Simulation summary

crystal & symmetry & case & functional & remark & result \\
\hline
β-silicon nitride & - & carbon–hafnium defect pair (C_Si–Hf_Si), charge +1, C1 symmetry, local vibrational mode: the 3rd highest of 3, in a phonon gap & r2SCAN meta-GGA & may lie within the host's longitudinal optical band & normalized kinetic energy distribution (KED) weight in the mode for a neighboring N atom 1.35 Å away from the defect's C 0.32; kinetic energy distribution (KED) fraction for the C atom in the defect 0.14; normalized kinetic energy distribution (KED) weight in the mode for a neighboring N atom 1.39 Å away from the defect's C 0.12; normalized kinetic energy distribution (KED) weight in the mode for a neighboring N atom 1.38 Å away from the defect's C 0.11 \\
4H-silicon carbide & P6₃mc, hexagonal & hydrogen–nitrogen defect pair (Hᵢ–Nᵢ), 4H polytype, charge 0, Cs symmetry, local vibrational mode: the highest of 8, mainly a stretch of C-H & r2SCAN meta-GGA & - & kinetic energy distribution (KED) fraction for the H atom in the defect 0.93; fraction of the mode's kinetic energy on a C atom 1.09 Å from the defect's H atom 0.07; angle between the c axis and the displacement of the defect H atom 42 ° \\